{"formula": "F4Gd3Te2", "sg": "I4/mmm", "xc": "GGA-PBEsol", "N(E) within ~0.2 eV of EF [states/eV per atom]": 3.176, "spin polarization P close to the Fermi level [%]": -98.41, "shear modulus (VRH average) [GPa]": 30.93, "modulus of elasticity (Hill average) [GPa]": 81.41, "single-crystal elastic constant C11 [GPa]": 128.6, "single-crystal elastic constant C12 [GPa]": 56.17}
{"formula": "HfS3", "sg": "P21/m", "case": "-1.5% uniaxial strain along [100]", "xc": "rev-vdW-DF2", "directional harmonic mean hole mass ⟨1/mh*⟩⁻¹ [m₀]": 0.682, "elastic strain energy [meV per atom]": 1.832, "uniaxial normal stress (compression negative) [GPa]": -1.849}
{"formula": "Al3MnNi2Y3", "sg": "P-62m", "case": "UUD spin structure", "xc": "DFT-LDA", "net magnetization [μB per atom]": 0.07}
{"formula": "AlGaIn2N4", "sg": "P4/mmm", "xc": "GGA-PBEsol", "volume [Å^3/atom]": 11.0}
{"formula": "U2W", "sg": "I4/mmm", "xc": "rMS-RPBEl", "N(E) within ~0.2 eV of EF [states/eV per atom]": 2.190, "average electron speed at the Fermi level [10⁵ m/s]": 2.368}
{"formula": "Nb2S5Se3V2", "sg": "Pm", "case": "NM calculation", "xc": "rev-vdW-DF2", "N(E) within ~0.4 eV of EF [states/eV per atom]": 0.624, "energy relative to the ferromagnetically initialized configuration [meV per V atom]": 8.70}
{"formula": "Na2CuSbS4", "sg": "Amm2", "xc": "r2SCAN meta-GGA", "volume [Å^3/atom]": 25.1}
{"formula": "Ag2ZnGa2S5", "sg": "Cm", "xc": "TASK", "calculated direct band gap [eV]": 1.752}
{"formula": "B1 CSi", "xc": "optB88-vdW", "N(E) within ~0.2 eV of EF [states/eV per atom]": 0.139}
{"formula": "Ag5Au3", "sg": "Amm2", "xc": "r2SCAN meta-GGA", "N(E) within ~0.2 eV of EF [states/eV per atom]": 0.279}
{"formula": "WSn3Se8", "sg": "P2/m", "xc": "r2SCAN+rVV10", "N(E) within ~0.4 eV of EF [states/eV per atom]": 0.230}
{"formula": "BeCd3S2Te2", "sg": "Pmm2", "xc": "r2SCAN meta-GGA", "volume [Å^3/atom]": 26.8}